DFT results

Q: What does HSE06 on r2SCAN geometries give for an O atom (bonded to 4 Zn; 3.70 Å from the defect) at an O vacancy holding two H (charge +2; as one H on metal and a hydroxyl; the missing O was bonded to 1 In, 1 Ga and 2 Zn; nearest metals Ga at 1.8 Å, Zn at 2.1 Å, In at 2.3 Å, Zn at 2.5 Å and Zn at 3.3 Å) in amorphous phase of InGaZnO₄ (270 K/ps quench) (remark: such values missed their lab check; a learned potential made the glass)?
A: The quadrupole coupling C_Q of ¹⁷O is 2.40 MHz.